DFT results

[r2SCAN+rVV10] near-interfacial V_O in an amorphous Al2O3/InGaZnO4 bilayer, both layers amorphous, 0.6 Å into the amorphous Al2O3 from interface 1, total charge 0, reaction: the O vacancy + H2 → 2 H on its cations (remark: one path at one site in one model; may include a change elsewhere in the stack; its electrons have left the vacancy; not checked against measurements): reverse barrier = 0.92 eV
[HSE06-D3(BJ)//r2SCAN+rVV10] α-cristobalite SiO2(101) with 4.9 single silanols per nm², reaction O-Ta(NMe2)4* + H → O-Ta(NMe2)3* + HNMe2 (ligand's removal by a hydrogen atom; following O-H* + Ta(NMe2)5 → O-Ta(NMe2)4* + HNMe2; the grafted Ta is bonded to one O of the surface), 1.63 nm² cell (remark: not checked against measurements; other bonds change too): reverse barrier (from the adsorbed products) = 1.54 eV, overall barrier (largest rise from any state to a later one, desorption included) = 0.83 eV
[hybrid DFT (HSE06)] SiO2/Si0.5Ge0.5(001) strained to Si, Si dangling bond (backed by two Si and one Ge, a model of the Pb1 centre) near the interface, 1.0 Å into the Si0.5Ge0.5 from interface 1, total charge +1, reaction: Si-H → bare Si + H in a nearby bond (remark: one path at one site in one model; this method missed its lab check): reverse barrier = 0.60 eV
[hybrid DFT (HSE06)] Si dangling bond back-bonded to three O atoms near the interface of SiO2 on Si0.75Ge0.25(110) strained to Si, 4.3 Å into the amorphous SiO2 from interface 2, total charge 0, reaction: Si• + NH3 → Si-NH2 + H (remark: one path at one site in one model; the bonds that change differ from those named; an end point may not be fully relaxed; the products have a lower arrangement; not checked against measurements): reverse barrier = 0.38 eV
[rev-vdW-DF2//r2SCAN+rVV10] NiAl(110) with 1.1 F per nm² on its terrace, etch step *NiF + *F → NiF2(g) (the Ni is an adatom, and takes F from the terrace), 0.92 nm² cell (remark: not checked against measurements; the saddle may be that of another motion): reverse barrier (from the adsorbed products) = 0.03 eV
[HSE06-D3(BJ)//r2SCAN+rVV10] F/Si(110) at a coverage of one F on every top-layer Si atom, etch step (*Si)SiF3 + HF(g) → *SiH + SiF4(g) (HF breaking the last Si-Si back bond; once the site has reacted with 2 F2), simulation cell of 1.25 nm² (remark: r2SCAN+rVV10 missed its lab check on barriers; a higher saddle may lie on the way; a lower path may exist; may include the relief of strain in an etched pit): reverse barrier (from the adsorbed products) = 4.36 eV
[r2SCAN+rVV10] clean Si(001)-2×1, reaction Si2H6(g) → Si2H5* + H* (dissociative adsorption; Si2H5 goes to the Ga atom and H to the Si atom) at the two atoms of one dimer (bare Si and bare Ga), 2.36 nm² cell (remark: this method missed its lab check on barriers; one fragment hasn't reached its own site; other bonds change too): reverse barrier = 0.61 eV
[ωB97M-V//r2SCAN+rVV10] hydroxylated (0001) surface of α-Al2O3 with a bridging OH density of 15.3 nm⁻², reaction O-H* + BCl3 → O-BCl2* + HCl (first ligand exchange), A = 1.37 nm² per surface cell (remark: r2SCAN+rVV10 missed its lab check on barriers; other bonds change too): reverse barrier (from the adsorbed products) = 0.22 eV, overall barrier (largest rise from any state to a later one, desorption included) = 0.75 eV
[r2SCAN+rVV10] a Si dangling bond (backed by two Si and one O) near the interface of HfO2/SiO2 on Si(001), 0.5 Å into the Si from interface 4, the lower (001) face of Si against SiO2, total charge 0, reaction: Si-H + NH3 → Si-NH2 + H2 (remark: one path at one site in one model; the products have a lower arrangement; not checked against measurements): reverse barrier = 1.07 eV, reaction energy (final less initial state) = 1.65 eV
[HSE06-D3(BJ)//r2SCAN+rVV10] 2×1-reconstructed Si0.5Ge0.5(100) surface, one H per dimer atom, etch step (*Ge)2(*GeH)SiF + HF(g) + H2O(g) → (*Ge)2SiF2 + *GeH2 + H2O(g) (HF breaking the Si-Ge dimer bond, with H2O as the proton's relay), initial bond lengths at one Si site: Si–F 1.61 Å, Si–Ge 2.38, 2.39, 2.45 Å, cell area 1.22 nm² (remark: r2SCAN+rVV10 missed its lab check on barriers; a higher saddle may lie on the way; a lower path may exist; one random arrangement of the alloy; the saddle covers only a later part of the step; the saddle covers only part of the step): reverse barrier (from the adsorbed products) = 1.63 eV
[r2SCAN+rVV10] near-interfacial V_O in an amorphous HfO2/In2O3 bilayer, both layers amorphous, 0.7 Å into the amorphous HfO2 from interface 2, total charge 0, reaction: the O vacancy + H2 → 2 H on its cations (remark: one path at one site in one model; the H2 is bound to the site; more than one step, with one saddle converged; not checked against measurements): reverse barrier = 0.95 eV
[DFT (r2SCAN)] a regular O atom near the interface of amorphous Al2O3 on amorphous InGaZn4O7, 2.1 Å into the amorphous Al2O3 from interface 2, total charge +1, reaction: O-H → H on another O, sought towards the channel's middle (remark: one path at one site in one model; the products have a lower arrangement; not checked against measurements): reverse barrier = 0.75 eV, reaction energy (final less initial state) = -0.60 eV